DFT results

- (1 1 0)-oriented Hf<sub>2</sub>ZnIn surface in P4/mmm, 8.5 Å thick layer: hybrid DFT (HSE06) work function 3.96 eV